First-principles data

the first transition state in the aqueous cleavage of the Ge-N bond of Ge(OH)3-NH2 (a cluster model of the oxidised surface of a nitride of Ge) by HF with H3O⁺ (3 further explicit waters, etchant at 1 mol/L, its parts already together, associative path; at this point: Ge-F forms and H transfer) was studied in ωB97M-V/SMD//B3LYP-D4, where its Ge-N Wiberg bond order (bond to the leaving group) equals 0.56, its intrinsic atomic orbital charge on the central Ge equals 1.76 e, its intrinsic atomic orbital charge on the leaving N equals -0.75 e and its Ge-F Wiberg bond order (forming bond) equals 0.11.
Within ωB97M-V/SMD//B3LYP-D4, the first transition state in the aqueous cleavage of the Ge-N bond of Ge(OH)3-NHGe(OH)3 (a cluster model of the oxidised surface of a nitride of Ge) by H3PO4 (3 further explicit waters, etchant at 1 mol/L, associative path; at this point: Ge-O forms) is found to have a Ge-N Wiberg bond order (bond to the leaving group) of 0.62, an intrinsic atomic orbital charge on the central Ge of 1.76 e, an intrinsic atomic orbital charge on the leaving N of -0.89 e and a Ge-O Wiberg bond order (forming bond) of 0.08.
the first transition state in the aqueous cleavage of the Ge-N bond of Ge(OH)3-NHGeH3 (a cluster model of germanium oxynitride) by HF2⁻ (3 further explicit waters, etchant at 1 mol/L, associative path; at this point: Ge-F forms) was studied in ωB97M-V/SMD//B3LYP-D4, where its Ge-N Wiberg bond order (bond to the leaving group) equals 0.62, its intrinsic atomic orbital charge on the central Ge equals 1.72 e, its intrinsic atomic orbital charge on the leaving N equals -0.88 e and its Ge-F Wiberg bond order (forming bond) equals 0.14.
the second transition state in the aqueous cleavage of the Ge-N bond of Ge(OH)3-NHGeH3 (a cluster model of germanium oxynitride) by F⁻ (3 further explicit waters, etchant at 1 mol/L, associative path; at this point: H transfer) was studied in ωB97M-V/SMD//B3LYP-D4, where its Ge-N Wiberg bond order (bond to the leaving group) equals 0.59, its intrinsic atomic orbital charge on the central Ge equals 1.71 e and its intrinsic atomic orbital charge on the leaving N equals -0.96 e.
the intermediate in the aqueous cleavage of the Ge-N bond of Ge(OH)3-NHGeH3 (a cluster model of germanium oxynitride) by HF (3 further explicit waters, etchant at 1 mol/L, associative path; at this point: adduct) was studied in ωB97M-V/SMD//B3LYP-D4, where its Ge-N Wiberg bond order (bond to the leaving group) equals 0.52, its intrinsic atomic orbital charge on the central Ge equals 1.74 e, its intrinsic atomic orbital charge on the leaving N equals -0.86 e and its Ge-F Wiberg bond order (new bond) equals 0.49.
the second transition state in the aqueous cleavage of the Ge-N bond of Ge(OH)3-NHGe(OH)3 (a cluster model of the oxidised surface of a nitride of Ge) by HCl (3 further explicit waters, etchant at 1 mol/L, its parts already together, associative path; at this point: Ge-N breaks) was studied in ωB97M-V/SMD//B3LYP-D4, where its Ge-N Wiberg bond order (bond to the leaving group) equals 0.19, its intrinsic atomic orbital charge on the central Ge equals 1.59 e and its intrinsic atomic orbital charge on the leaving N equals -0.94 e.
the second intermediate in the aqueous cleavage of the Ge-N bond of Ge(OH)3-NHGeH3 (a cluster model of germanium oxynitride) by OH⁻ (3 further explicit waters, etchant at 1 mol/L, associative path; at this point: adduct) was studied in ωB97M-V/SMD//B3LYP-D4, where its Ge-N Wiberg bond order (bond to the leaving group) equals 0.45, its intrinsic atomic orbital charge on the central Ge equals 1.68 e and its intrinsic atomic orbital charge on the leaving N equals -0.86 e.
the first transition state in the aqueous cleavage of the Ge-N bond of Ge(OH)3-NHGeH3 (a cluster model of germanium oxynitride) by F⁻ (3 further explicit waters, etchant at 1 mol/L, associative path; at this point: Ge-F forms) was studied in ωB97M-V/SMD//B3LYP-D4, where its Ge-N Wiberg bond order (bond to the leaving group) equals 0.81, its intrinsic atomic orbital charge on the central Ge equals 1.70 e, its intrinsic atomic orbital charge on the leaving N equals -1.06 e and its Ge-F Wiberg bond order (forming bond) equals 0.11.